DFT results

[r2SCAN+rVV10] Be-substituted wurtzite ZnO (8.33% cation-site substitution), (0001)-oriented film at -1% biaxial strain, single Zn44Be4O48 special quasirandom structure: mean bond length of Be = 1.682 Å, mean bond length of O = 1.915 Å